Simulation summary

1. bare a-Al2O3 surface, Al atom (bonded to 3 Cl, and to 2 O of the surface) of intact adsorbed AlCl3, adsorbed at a surface density of 0.90 × 10¹⁴ per cm²: HSE06 ΔSCF on r2SCAN+rVV10 geometries (remark: not checked against measurements; one small patch, and a learned potential made the glass; partly dissociated, with a bond stretched by over 18%; a bond of the surface opens) core-level Al 2p3/2 binding-energy shift (relative to Al bonded to 3 Cl in gaseous AlCl3) -1.49 eV
2. bare AlN(10-10), surface Al atom (bonded to 3 N, and to F of the adsorbate; 0.2 Å below the adsorbate-free surface's top heavy atom; one of 2 alike) beside intact adsorbed hexafluoroacetylacetone (enol), coverage 1.08 per nm²: HSE06 ΔSCF on r2SCAN+rVV10 geometries (remark: its lab check passed, but had no case like this; at best metastable, as a reacted form is lower) core-level Al 2p3/2 binding-energy shift (relative to the substrate's own line) 0.84 eV
3. amorphous HfO2 with 6.7 OH per nm², Al atom (in CH4AlO; bonded to O and C, and to 2 O of the surface) of the adsorbed product of the step O-AlMe2* + H2O → O-AlMe(OH)* + CH4 (earlier: AlMe3 monomer binds at O-H and loses Me as CH4), coverage 0.84 per nm²: PBEsol ΔSCF on r2SCAN+rVV10 geometries (remark: not checked against measurements; one small patch, and a learned potential made the glass; the product may have lower forms) core-level Al 2p3/2 binding-energy shift (relative to Al bonded to 3 C in gaseous AlMe3) -1.18 eV
4. pristine copper (100) substrate, Al atom (in C2H6Al; bonded to 2 C, and to 4 Cu of the surface) of the adsorbed product of the step AlMe3 → AlMe2* + Me*, adsorbed at a surface density of 0.99 × 10¹⁴ per cm²: RPBE ΔSCF on r2SCAN+rVV10 geometries (remark: not checked against measurements; the product may have lower forms) core-level Al 2p3/2 binding-energy shift (relative to Al bonded to 3 C in gaseous AlMe3, after adding the adsorbate-free surface's work function) -2.51 eV